| Crystal | Space group | Functional | E_f [eV atom⁻¹] |
|---|---|---|---|
| BiIr2SbS2 | P21, monoclinic | DFT-r2SCAN | -0.5 |